## MoIrCo5Al (Amm2), -1.5% biaxial strain in the (100) plane, other dimensions held
GAM results
remark: doubtful: the average over energy may be far from the value at the Fermi level itself, and can even change the other way
DOS near EF (about ±0.2 eV): 1.337 states/eV per atom

## FeNiAg2 (P4mm)
optPBE-vdW results
DOS near EF (about ±0.2 eV): 0.856 states/eV per atom
average electron speed at the Fermi level: 2.660 10⁵ m/s
spin polarization near the Fermi level: -66.54 %
largest atomic spin magnetic moment: 2.813 μB
MAE (positive for easy axis): -0.014 meV/atom
MCA energy density (+ easy axis, − easy plane): -0.154 MJ/m³

## Pt4CoAl5 (P4/mmm)
PBEsol+SOC results
DOS near EF (about ±0.2 eV): 0.388 states/eV per atom
largest atomic spin magnetic moment: 0.663 μB
maximum magnitude of the site-projected orbital moment: 0.028 μB

## FeCo2Ni (I-4m2)
r2SCAN results
DOS near EF (about ±0.2 eV): 0.696 states/eV per atom
average electron speed at the Fermi level: 4.047 10⁵ m/s
spin polarization near the Fermi level: -62.67 %
shear modulus (VRH average): 81.11 GPa
Hill Young's modulus EH: 215.2 GPa
elastic stiffness c11: 253.3 GPa

## TiRuNi3Al3 (Amm2), uniaxial [100] strain of +1.6%
MS0 results
DOS near EF (about ±0.2 eV): 0.598 states/eV per atom

## YNi3Si2 (P6/mmm), lattice fixed to that of YRh3Si2
PBEsol results
DOS near EF (about ±0.2 eV): 0.754 states/eV per atom
largest atomic spin magnetic moment: 0.000 μB

## IrNi5 (P-62m)
r2SCAN results
DOS near EF (about ±0.2 eV): 1.210 states/eV per atom
spin polarization near the Fermi level: -73.39 %
largest atomic spin magnetic moment: 0.856 μB

## La2PdCuO6 (R-3)
PBEsol results
DOS near EF (about ±0.2 eV): 0.497 states/eV per atom

## Ni3In2Sn3 (R-3m)
MS0 results
DOS near EF (about ±0.2 eV): 0.489 states/eV per atom

## K2MgCoH6 (P-3m1), at p = 2.5 GPa
HSE06 results
DOS near EF (about ±0.2 eV): 0.230 states/eV per atom

## ReMoSe4 (Cmm2)
rev-vdW-DF2 results
DOS near EF (about ±0.2 eV): 0.444 states/eV per atom

## Ru2AgCu5 (P3m1), -1.5% uniaxial strain along [0001]
MS-B86bl results
DOS near EF (about ±0.2 eV): 0.764 states/eV per atom
strain energy Es: 2.876 meV/atom
applied uniaxial stress (σ > 0 for tension): -3.796 GPa

## Ti2CrGa2 (P4/mbm)
r2SCAN results
DOS near EF (about ±0.2 eV): 0.777 states/eV per atom
spin polarization near the Fermi level: -35.09 %
largest atomic spin magnetic moment: 3.307 μB

## Zr3TiAs4 (P3m1)
optB88-vdW results
DOS near EF (about ±0.2 eV): 0.378 states/eV per atom

## CrFePt6 (P4/mmm), +0.8% biaxial strain in the (110) plane
PBEsol results
DOS near EF (about ±0.2 eV): 1.252 states/eV per atom
spin polarization near the Fermi level: 27.99 %
largest atomic spin magnetic moment: 3.252 μB
strain energy Es: 1.765 meV/atom
half-trace of the in-plane stress tensor (compression negative): 2.505 GPa

## D019 WIr3, +6.75% shear deformation between [11-20] and [1-100]
LDA results
DOS near EF (about ±0.2 eV): 0.569 states/eV per atom

## Ni2AgCu3Al2 (R3m)
LDA results
DOS near EF (about ±0.2 eV): 0.389 states/eV per atom

## Ti2SnN (P63/mmc)
r2SCAN-L results
DOS near EF (about ±0.2 eV): 0.766 states/eV per atom

## Mg4Pt3Hg (P4/mmm)
AM05 results
DOS near EF (about ±0.2 eV): 0.298 states/eV per atom

## ZnV2Se4 (C2/m), (001) plane strained biaxially by +1%
LDA results
DOS near EF (about ±0.2 eV): 0.530 states/eV per atom

## Ta4Au (Fmmm), (001) plane strained biaxially by +0.8%
MS-B86bl results
DOS near EF (about ±0.2 eV): 0.937 states/eV per atom

## Hf5ScRh4 (P4/mmm)
PBEsol results
DOS near EF (about ±0.2 eV): 0.948 states/eV per atom

## CoPdSi4 (R-3m), lattice fixed to that of RuPdSi4
HSE03 results
DOS near EF (about ±0.2 eV): 0.165 states/eV per atom

## FeCo3Ge (Cmcm)
r2SCAN+rVV10 results
DOS near EF (about ±0.2 eV): 0.531 states/eV per atom
spin polarization near the Fermi level: -38.20 %
largest atomic spin magnetic moment: 3.038 μB

## Pt3Ni4Cu (I4/mmm), at 5 GPa
rMS-RPBEl results
DOS near EF (about ±0.2 eV): 1.179 states/eV per atom
spin polarization near the Fermi level: -62.20 %
largest atomic spin magnetic moment: 0.754 μB

## MoMnIrGe (F-43m)
HSE06 results
remark: doubtful
DOS near EF (about ±0.2 eV): 0.295 states/eV per atom
spin polarization near the Fermi level: 89.25 %
largest atomic spin magnetic moment: 3.740 μB

## TiFeCoGe (F-43m)
PBEsol results
DOS near EF (about ±0.2 eV): 0.523 states/eV per atom
average electron speed at the Fermi level: 2.137 10⁵ m/s
spin polarization near the Fermi level: 96.71 %
shear modulus (VRH average): 80.48 GPa
Hill Young's modulus EH: 215.4 GPa
elastic stiffness c11: 282.0 GPa

## MnWC2 (P63/mmc)
WC results
DOS near EF (about ±0.2 eV): 0.489 states/eV per atom

## LaYSbBi (R3m), uniaxial [11-20] strain of -1%
BEEF-vdW results
DOS near EF (about ±0.2 eV): 0.149 states/eV per atom

## In4NSb3 (I222), at p = 8 GPa
r2SCAN results
remark: doubtful: the k-mesh, or the interpolation on it, may be too coarse
DOS near EF (about ±0.2 eV): 0.396 states/eV per atom

## τ-manganese aluminum (P4/mmm)
LDA results
DOS near EF (about ±0.2 eV): 0.602 states/eV per atom
average electron speed at the Fermi level: 4.470 10⁵ m/s
spin polarization near the Fermi level: -35.13 %
largest atomic spin magnetic moment: 2.336 μB
measured: MnAl (τ, P4/mmm): ordered moment = 1.94 μB (for Mn)

## Rb2MoBr6 (Fm-3m)
r2SCAN results
DOS near EF (about ±0.2 eV): 0.627 states/eV per atom
spin polarization near the Fermi level: 100 %
largest atomic spin magnetic moment: 1.560 μB